Calculated properties

At the DFT-r2SCAN level, cesium rhodium thallium hydride (Cs₂RhTlH₆) in Fm-3m, No. 225 shows a ΔH_f of -0.25 eV/atom. According to r2SCAN+D4, C₂N₂S in Pmn2₁, No. 31 has a ΔH_f of 0.66 eV/atom. At the DFT-r2SCAN level, antiperovskite Mn3CuN in Pm-3m shows a ΔH_f of -0.32 eV/atom. According to DFT-r2SCAN, chromium selenide (CrSe) in P4/nmm, No. 129 has a ΔH_f of -0.55 eV/atom. According to DFT-PBE, ScMg2Si2 in P4/mbm has a ΔH_f of -0.20 eV/atom. According to DFT-r2SCAN, Zr₃Ta₂Si₃C in P6₃/mcm, No. 193 has a ΔH_f of -0.90 eV/atom. According to HSEsol, MgAl₂Sb₂Te in Imm2, No. 44 has a ΔH_f of -0.45 eV/atom. According to DFT-r2SCAN, manganese aluminum fluoride (MnAlF₅) in Cmcm, No. 63 has a ΔH_f of -3.44 eV/atom. At the DFT-PBEsol level, mercury gallium sulfide (Hg₃Ga₆S₁₁) in P1, No. 1 shows a ΔH_f of -0.54 eV/atom. At the DFT-r2SCAN level, cubic FeS₂ shows a ΔH_f of -0.51 eV/atom. When it is measured, the formation enthalpy is -178.2 kJ/mol. According to r2SCAN+rVV10, TlCuHgTeSe in Pnma, No. 62 has a ΔH_f of -0.19 eV/atom. According to DFT-PBE, HfSiS in P4/nmm has a ΔH_f of -1.14 eV/atom. According to r2SCAN+rVV10, Mn2Rh3Ge in Immm has a ΔH_f of -0.58 eV/atom. At the DFT-PBE level, intermetallic CrPdPt in P4/mmm, No. 123 shows a ΔH_f of -0.22 eV/atom. According to vdW-DF3-opt2, erbium copper chloride (Er₂CuCl₇) in C2, No. 5 has a ΔH_f of -2.04 eV/atom. According to r2SCANh, KRuO₂F in I4₁/a, No. 88 has a ΔH_f of -1.61 eV/atom. At the DFT-r2SCAN level, Sr₂BN₂I in P2₁/m, No. 11 shows a ΔH_f of -1.49 eV/atom. According to DFT-r2SCAN, uranium rhodium silicide (U₂RhSi₃) in P6/mmm, No. 191 has a ΔH_f of -0.67 eV/atom. According to r2SCAN+U, lithium chromium molybdenum oxide (Li₂CrMoO₄) in Imma, No. 74 has a ΔH_f of -2.22 eV/atom. At the DFT-r2SCAN level, Cs2NiI6 in Fm-3m shows a ΔH_f of -0.87 eV/atom. According to r2SCAN+U, FeScO₂(OH)₂ in Cc, No. 9 has a ΔH_f of -2.16 eV/atom. According to DFT-HSE06, Li4MnO4F in I-4 has a ΔH_f of -2.06 eV/atom. According to DFT-r2SCAN, calcium copper fluoride (CaCu₂F₇) in C2/c, No. 15 has a ΔH_f of -2.47 eV/atom. According to DFT-r2SCAN, URuB4 in Pbam has a ΔH_f of -0.58 eV/atom. According to DFT (LDA), iridium platinum boride (IrPt₂B₂) in R-3m, No. 166 has a ΔH_f of -0.18 eV/atom. According to DFT-PBE, GeSi2O6 in Fdd2 has a ΔH_f of -2.38 eV/atom. According to r2SCAN+rVV10, AgAsP₂S₆ in P-31c, No. 163 has a ΔH_f of -0.23 eV/atom. At the r2SCAN+rVV10 level, strontium zinc tin nitride (Sr₄Zn₂Sn₃N₈) in P-3m1, No. 164 shows a ΔH_f of -0.50 eV/atom. At the DFT-PBE level, intermetallic TaPtSn in F-43m, No. 216 shows a ΔH_f of -0.21 eV/atom. According to DFT-r2SCAN, barium strontium thorium oxide (BaSrThO₄) in Pmc2₁, No. 26 has a ΔH_f of -3.42 eV/atom. At the DFT-HSE06 level, sodium indium telluride (NaInTe₂) in I4/mcm, No. 140 shows a ΔH_f of -0.71 eV/atom. At the DFT-PBE level, TiTaN2 in P63/mmc shows a ΔH_f of -1.38 eV/atom.